First-principles data

Q: What does r²SCAN+rVV10 give for TaRh2Al (space group P4/mmm)?
A: The volume is 14.3 Å³/atom.

Q: What does r2SCAN meta-GGA give for KMgCuS2 (space group P2/c) (at p = 1.5 GPa)?
A: The lattice constant a is 7.107 Å, the lattice constant b is 5.383 Å, the lattice constant c is 6.171 Å, the density is 2.855 g/cm³ and the mean distance to the nearest neighbour is 2.419 Å.

Q: What does SCAN give for Zr2CO (space group P4mm)?
A: The calculated band gap is 0.00 eV.

Q: What does PBEsol+DMFT give for TiInSeS (space group R3m) (on the lattice of ZrInSeS)?
A: The calculated band gap is 0.00 eV.

Task: estimate the HSE06 hybrid DFT result for La5YAu4In2 (space group I4mm) (in the La5YAu4Ag2 lattice) (remark: doubtful: the average over energy may be far from the value at the Fermi level itself, and can even change the other way).
Answer: density of states within about 0.4 eV of the Fermi level 0.645 states/eV per atom

Q: What does HSE06 hybrid DFT give for RbKNaBi (space group F-43m)?
A: The formation energy is -0.42 eV/atom.

Task: estimate the BEEF-vdW result for LaGdCo6B4 (space group P6/mmm).
Answer: formation energy -0.38 eV/atom

Q: What does HSE06 hybrid DFT give for InGaAlN3 (space group Cm) (+0.8% equibiaxial strain in (010))?
A: The calculated band gap is 2.31 eV.

Task: estimate the DFT (PBEsol) result for SrBa3S4 (space group P4/mmm) (remark: doubtful).
Answer: mean electron effective mass 0.43 m_e

Q: What does DFT (PBEsol) give for KTaO3 (potassium tantalum oxide) (space group Pm-3m) ([001], [110] shear strain component = +2.4%)?
A: The energy relative to the unstrained cell is 2.268 meV/atom and the shear stress is 2.392 GPa.

Task: estimate the HSE06 hybrid DFT result for ScInNb2S8 (space group P2).
Answer: volume 21.4 Å³/atom

Q: What does WC give for RbK2LaBr6 (space group R3)?
A: The lowest optical phonon at the zone centre (negative if imaginary) is 34.60 cm⁻¹.